1. C₁₄H₄Br₁₀ (space group P-1), 2 GPa: rVV10 mean electron effective mass 0.60 m_e
2. Al₂GeSe (space group I-42d): r2SCAN meta-GGA mean electron effective mass 0.34 m_e
3. MgZn₅Te₆ (space group P3m1): WC mean electron effective mass 0.09 m_e
4. N (space group C2/c): HSE06+D3 mean electron effective mass 1.88 m_e
5. GeO₂ (space group C2/m), +0.5% [001] uniaxial strain: HSE06 hybrid DFT mean electron effective mass 0.50 m_e
6. Ba₂PbZr₃O₉ (space group C2), +3.6% biaxial strain parallel to (100): DFT (PBEsol) mean electron effective mass 0.71 m_e
7. C14H12Br4 (space group P-1), at 1 GPa: r2SCAN+D3(BJ) mean electron effective mass 0.93 m_e
8. C₄H₉PO₄S (space group Pc), +3% [001] uniaxial strain: rVV10 (remark: doubtful) mean electron effective mass 2.13 m_e
9. SrCaSnGeSe₄ (space group P-1): r2SCAN meta-GGA mean electron effective mass 0.45 m_e
10. YOI (space group R-3m), +2.4% biaxial strain in the (0001) plane, other dimensions held: DFT-LDA mean electron effective mass 1.30 m_e
11. CuAgC₄N₆ (space group Amm2): r2SCAN meta-GGA mean electron effective mass 0.41 m_e
12. NiTaF₆ (space group C2/m): rev-vdW-DF2 (remark: doubtful) mean electron effective mass 2.82 m_e
13. C13H16Ru (space group P212121): HSE06+D3 mean electron effective mass 3.55 m_e
14. MgBe3Se4 (space group P-43m): r2SCAN meta-GGA mean electron effective mass 0.40 m_e
15. WInO₄ (space group P-3m1), under biaxial strain of -3% in the (10-10) plane, other dimensions fixed: r2SCAN meta-GGA mean electron effective mass 1.89 m_e
16. KMgCuSe₂ (space group P2/c): r2SCAN meta-GGA mean electron effective mass 0.62 m_e
17. Ta₂Ni₂AlIn (space group P-4m2): r2SCAN meta-GGA (remark: doubtful) mean electron effective mass 0.28 m_e
18. SrPb₂Te₂Se (space group Immm): r2SCAN meta-GGA mean electron effective mass 0.21 m_e
19. 4H-SiC, applied [1-100]–[0001] shear of +1.2%: rMGGAC (remark: doubtful) mean electron effective mass 0.35 m_e; vs expt.: unstrained SiC (4H, P63mc): electron mass = 0.36 m_e (conductivity)
20. Cs₂NaScCl₆ double perovskite, -1% biaxial strain parallel to (001): mBEEF (remark: doubtful: the result may have an error that comes from the set-up or the analysis) mean electron effective mass 3.85 m_e
21. Cs₃KAg₂As₂ (space group Pm): rMGGAC mean electron effective mass 0.48 m_e
22. WSe₂ (space group P-6m2): r2SCAN+D3(BJ) mean electron effective mass 0.52 m_e
23. RbLaO₂ (space group R-3m): MS2 mean electron effective mass 0.68 m_e
24. C₄H₄AlI₃N₂ (space group P-1), constrained to the C₄H₄GaI₃N₂ lattice: rVV10 mean electron effective mass 4.22 m_e
25. Rb₃KIn₄As₄H₄ (space group R3m): HSE06 hybrid DFT mean electron effective mass 0.11 m_e
26. MgGa2SnN4 (space group Pmm2): DFT (PBEsol) mean electron effective mass 0.11 m_e
27. ZnP₂ (space group Pna2₁): LAK mean electron effective mass 0.51 m_e
28. CAuClSe (space group Cmcm), -1% biaxial strain parallel to (010): HSE06+D3 mean electron effective mass 0.80 m_e
29. PbIn₂Te₄ (space group I422), constrained to the BaIn₂Te₄ lattice: DFT (PBEsol) mean electron effective mass 0.16 m_e
30. CdH₁₂TeO₉ (space group R3), 3 GPa: DFT (PBEsol) mean electron effective mass 1.77 m_e
31. C₃H₁₂InN (space group R3m), 3 GPa: HSE06+D3 (remark: doubtful) mean electron effective mass 1.90 m_e
32. C₇H₆P₂ (space group P2₁): HSE06+D3 mean electron effective mass 2.52 m_e